Simulation summary

Within r2SCAN+rVV10, ClF3 adsorbed on bare NiAl(110) (coverage 1.08 per nm², reacted: split into Cl (on Al and Ni) and 3 × F (on Al), 3 Cl-F bonds opened) is found to have a closest bonding distance of adsorbate Cl to surface Ni of 2.29 Å, a closest bonding distance of adsorbate Cl to surface Al of 2.34 Å and a closest bonding distance of adsorbate F to surface Al of 1.65 Å.

GaCl3 on clean NiSi(010) (Pnma setting, b the shortest axis) (molecular adsorption, coverage 0.89 nm⁻²) was studied in rev-vdW-DF2 (remark: may include a relaxation of the slab itself; partly dissociated, with a bond stretched by over 18%; the thin slab distorts; the surface is metastable, as it has a lower form; at best metastable, as a reacted form is lower in r2SCAN+rVV10), where its closest bonding distance of adsorbate Cl to surface Ni equals 2.34 Å.

adsorbed Cl atom on the bare (111) surface of nickel (1.20 adsorbates per nm²) was studied in rev-vdW-DF2, where its closest bonding distance of adsorbate Cl to surface Ni equals 2.27 Å.